{"formula": "rhombohedral tetratantalum hafnium pentacarbide", "sg": "R-3m, No. 166", "case": "+1% biaxial strain in the (0001) plane, other dimensions held", "xc": "DFT-PBEsol", "average DOS within approximately ±0.2 eV of the Fermi level [states/eV per atom]": 0.273, "strain energy [meV atom⁻¹]": 5.237, "mean in-plane stress σ∥ (positive = tensile) [GPa]": 7.372}
{"formula": "orthorhombic KScNb2O6", "sg": "Amm2, No. 38", "xc": "PW91", "average DOS within approximately ±0.2 eV of the Fermi level [states/eV per atom]": 0.327}
{"formula": "Ni3TeP3Cl3", "sg": "R3", "xc": "DFT (LDA)", "average DOS within approximately ±0.2 eV of the Fermi level [states/eV per atom]": 0.626}
{"formula": "monoclinic ordered Si0.5Sn0.5", "sg": "Cm, No. 8", "case": "-1.5% biaxial strain in the (001) plane", "xc": "DFT (LDA)", "average DOS within approximately ±0.2 eV of the Fermi level [states/eV per atom]": 0.070}
{"formula": "CuC2N2Se2", "case": "sheet, on the lattice of CuC2N2S2", "xc": "PW91", "average DOS within approximately ±0.2 eV of the Fermi level [states/eV per atom]": 0.431}
{"formula": "WC-type niobium mononitride", "case": "at 5 GPa", "xc": "DFT-r2SCAN", "average DOS within approximately ±0.2 eV of the Fermi level [states/eV per atom]": 0.086}
{"formula": "A15 V3Sn", "sg": "Pm-3n, No. 223", "case": "+1.5% biaxial strain in the (001) plane", "xc": "BLYP", "average DOS within approximately ±0.2 eV of the Fermi level [states/eV per atom]": 1.438}
{"formula": "ZrGe", "sg": "Cmcm", "xc": "DFT-PBE", "average DOS within approximately ±0.2 eV of the Fermi level [states/eV per atom]": 0.357}
{"formula": "rutile MoO2", "sg": "P42/mnm", "xc": "DFT-r2SCAN", "average DOS within approximately ±0.2 eV of the Fermi level [states/eV per atom]": 0.196, "spin polarization near EF [%]": 99.99, "maximum spin magnetic moment on a single atom [μ_B]": 1.852}
{"formula": "cubic NbLi", "sg": "Pm-3m, No. 221", "xc": "DFT (LDA)", "average DOS within approximately ±0.2 eV of the Fermi level [states/eV per atom]": 0.641, "average electron speed at the Fermi level [10⁵ m/s]": 5.013}
{"formula": "hcp Ni", "sg": "P63/mmc", "xc": "DFT (LDA)", "average DOS within approximately ±0.2 eV of the Fermi level [states/eV per atom]": 1.898, "spin polarization near EF [%]": -82.41, "maximum spin magnetic moment on a single atom [μ_B]": 0.658, "energy relative to fcc [meV atom⁻¹]": 28.16, "experiment": "Ni (fcc, Fm-3m): ordered moment = 0.6 μB (for Ni, 0 K, neutron diffraction)"}
{"formula": "Ti2AgZn", "sg": "P4/mmm", "xc": "vdW-DF", "average DOS within approximately ±0.2 eV of the Fermi level [states/eV per atom]": 1.101, "average electron speed at the Fermi level [10⁵ m/s]": 3.165, "spin polarization near EF [%]": -14.88, "maximum spin magnetic moment on a single atom [μ_B]": 0.463}
{"formula": "CrS2", "sg": "Pnnm", "xc": "SCAN", "remark": "doubtful", "average DOS within approximately ±0.2 eV of the Fermi level [states/eV per atom]": 0.380}
{"formula": "hexagonal YZn5", "sg": "P6/mmm, No. 191", "xc": "DFT-PBE", "average DOS within approximately ±0.2 eV of the Fermi level [states/eV per atom]": 0.321}
{"formula": "trigonal WVN2", "sg": "P3m1, No. 156", "xc": "DFT (LDA)", "average DOS within approximately ±0.2 eV of the Fermi level [states/eV per atom]": 0.803, "average electron speed at the Fermi level [10⁵ m/s]": 2.023}
{"formula": "hexagonal Fe6GaSn", "sg": "P-6m2, No. 187", "case": "spins ferromagnetic", "xc": "DFT-PBE", "average DOS within approximately ±0.2 eV of the Fermi level [states/eV per atom]": 0.577, "spin polarization near EF [%]": -24.20, "maximum spin magnetic moment on a single atom [μ_B]": 2.250}
{"formula": "KLaPt2Sb2", "sg": "Pmm2", "case": "-1.5% biaxial strain in the (001) plane", "xc": "DFT-PBE", "average DOS within approximately ±0.2 eV of the Fermi level [states/eV per atom]": 0.558, "strain energy [meV atom⁻¹]": 3.123, "mean in-plane stress σ∥ (positive = tensile) [GPa]": -1.227}
{"formula": "tetragonal RuCo2Pt3Ni2", "sg": "P4mm, No. 99", "xc": "RPBE", "average DOS within approximately ±0.2 eV of the Fermi level [states/eV per atom]": 1.316, "spin polarization near EF [%]": -39.32, "maximum spin magnetic moment on a single atom [μ_B]": 1.946}
{"formula": "orthorhombic HfZr2CN2", "sg": "Imm2, No. 44", "case": "+3.6% shear strain between [010] and [100]", "xc": "DFT-PBEsol", "average DOS within approximately ±0.2 eV of the Fermi level [states/eV per atom]": 0.279, "strain energy [meV atom⁻¹]": 7.879, "shearing stress [GPa]": 5.796}
{"formula": "hexagonal tantalum monocarbide", "sg": "P63/mmc, No. 194", "xc": "DFT-r2SCAN", "average DOS within approximately ±0.2 eV of the Fermi level [states/eV per atom]": 0.419, "average electron speed at the Fermi level [10⁵ m/s]": 6.365}
{"formula": "monoclinic TiNb2MoN4", "sg": "P2/m, No. 10", "xc": "DFT-PBEsol", "average DOS within approximately ±0.2 eV of the Fermi level [states/eV per atom]": 0.276}
{"formula": "orthorhombic PtCoSi2", "sg": "Pmc21, No. 26", "case": "+2.4% uniaxial strain along [100], other dimensions held", "xc": "DFT-r2SCAN", "average DOS within approximately ±0.2 eV of the Fermi level [states/eV per atom]": 0.173}
{"formula": "cubic AgTe3", "sg": "Im-3m, No. 229", "case": "+0.75% uniaxial strain along [111]", "xc": "revPBE+D3(BJ)", "remark": "doubtful", "average DOS within approximately ±0.2 eV of the Fermi level [states/eV per atom]": 0.413, "average electron speed at the Fermi level [10⁵ m/s]": 8.094}
{"formula": "monoclinic TaW3Ag", "sg": "Cm, No. 8", "case": "+2% uniaxial strain along [001]", "xc": "DFT-r2SCAN", "remark": "doubtful: the average over energy may be far from the value at the Fermi level itself, and can even change the other way", "average DOS within approximately ±0.2 eV of the Fermi level [states/eV per atom]": 0.621}
{"formula": "NaCl-type lanthanum monotelluride", "xc": "LDA (VWN)", "average DOS within approximately ±0.2 eV of the Fermi level [states/eV per atom]": 0.748, "average electron speed at the Fermi level [10⁵ m/s]": 5.955}
{"formula": "tetragonal Sn3CGe2", "sg": "I-4m2, No. 119", "case": "+0.75% biaxial strain in the (001) plane", "xc": "PBEsol+D3", "average DOS within approximately ±0.2 eV of the Fermi level [states/eV per atom]": 0.189}
{"formula": "trigonal HfZr3CN3", "sg": "P3m1, No. 156", "case": "+2.25% shear strain between [1-100] and [0001]", "xc": "WC", "average DOS within approximately ±0.2 eV of the Fermi level [states/eV per atom]": 0.270}
{"formula": "cubic CaIn", "sg": "Pm-3m, No. 221", "xc": "SCAN", "average DOS within approximately ±0.2 eV of the Fermi level [states/eV per atom]": 0.445, "average electron speed at the Fermi level [10⁵ m/s]": 9.640}
{"formula": "cubic RhAl2", "sg": "Fm-3m, No. 225", "case": "on the lattice of PtAl2", "xc": "DFT-PBEsol", "average DOS within approximately ±0.2 eV of the Fermi level [states/eV per atom]": 0.490, "average electron speed at the Fermi level [10⁵ m/s]": 7.930}
{"formula": "NaCl-type neodymium monosulfide", "case": "+2% biaxial strain in the (001) plane", "xc": "DFT-PBE", "average DOS within approximately ±0.2 eV of the Fermi level [states/eV per atom]": 1.702, "average electron speed at the Fermi level [10⁵ m/s]": 1.409, "spin polarization near EF [%]": 83.42, "maximum spin magnetic moment on a single atom [μ_B]": 3.244, "strain energy [meV atom⁻¹]": 6.912, "mean in-plane stress σ∥ (positive = tensile) [GPa]": 2.539}
{"formula": "trigonal NbVN2", "sg": "P3m1, No. 156", "case": "-1% uniaxial strain along [1-100]", "xc": "vdW-DF-cx", "remark": "doubtful: the average over energy may be far from the value at the Fermi level itself, and can even change the other way", "average DOS within approximately ±0.2 eV of the Fermi level [states/eV per atom]": 0.534}
{"formula": "hexagonal La2MoN2O2", "sg": "P-6m2, No. 187", "xc": "DFT-PBEsol", "average DOS within approximately ±0.2 eV of the Fermi level [states/eV per atom]": 0.290, "maximum spin magnetic moment on a single atom [μ_B]": 0.803}